Compound  Symmetry  Theory  Absorptive part ε$_2$ of the interband dielectric function averaged from 800 to 2500 nm
trigonal HfTi$_2$Zn$_3$  P$\bar{3}$m1, trigonal  r2SCAN  33
orthorhombic BaPd$_2$Ag$_{10}$  Fmmm, orthorhombic  r2SCAN  36
hexagonal ScTiSnC  P6$_3$mc, hexagonal  r2SCAN  33
orthorhombic Ti$_3$FeB$_7$  Cmcm, orthorhombic  r2SCAN  33
rhombohedral LaNiCu$_2$Al$_4$  R$\bar{3}$m, rhombohedral  r2SCAN  30
MgNi3Sn3  R-3  r2SCAN  16
tetragonal ZrCuGeP  P4/nmm, tetragonal  r2SCAN  31
orthorhombic YMo$_3$B$_7$  Pnma, orthorhombic  r2SCAN  36
trigonal Mg$_6$Pd$_{10}$Cu  P$\bar{3}$1m, trigonal  r2SCAN  32
rhombohedral Ni$_2$Cu$_6$Au  R$\bar{3}$m, rhombohedral  r2SCAN  36
Mg2IrGe  P63/mmc  r2SCAN  11
SrIr2Al2  I4/mmm  r2SCAN  26
orthorhombic LaRh$_3$Si$_2$  Imma, orthorhombic  r2SCAN  32
tetragonal BaMoFeP$_2$  I$\bar{4}$m2, tetragonal  r2SCAN  19
Zr8Ga4CN3  P-3m1  r2SCAN  28
ScTaMn4  R3m  r2SCAN  39
orthorhombic NiCu  Cmmm, orthorhombic  r2SCAN  39
orthorhombic ScZnAlSn  Pmmm, orthorhombic  r2SCAN  22
tetragonal La$_2$Pt$_4$Ge$_3$P  P$\bar{4}$m2, tetragonal  r2SCAN  27
Y2Ni3CuSn4  P-4m2  r2SCAN  23
Y3Ru2Sn3  C2/m  r2SCAN  37
NbWTe4  Cm  r2SCAN+rVV10  15
orthorhombic ZrPt$_4$In  Cmcm, orthorhombic  r2SCAN  28
trigonal BaCaMg$_2$Ga$_2$  P$\bar{3}$m1, trigonal  r2SCAN  27
monoclinic Ba$_2$Cu$_5$Si$_4$  C2/m, monoclinic  r2SCAN  23
tetragonal Ni$_6$RhPt  P4/mmm, tetragonal  r2SCAN  37
orthorhombic Ca$_2$RhPtP$_2$  Pmc2$_1$, orthorhombic  r2SCAN  11
orthorhombic BaPd$_6$Au$_6$  Immm, orthorhombic  r2SCAN  36
hexagonal CaFe$_6$Ge$_6$  P6/mmm, hexagonal  r2SCAN  38
trigonal Zr$_{10}$AuBi$_6$  P$\bar{3}$1m, trigonal  r2SCAN  37
tetragonal Sc$_4$Ge$_2$O  I4/mmm, tetragonal  r2SCAN  18
orthorhombic Ca$_3$IrSi$_3$  Cmcm, orthorhombic  r2SCAN  14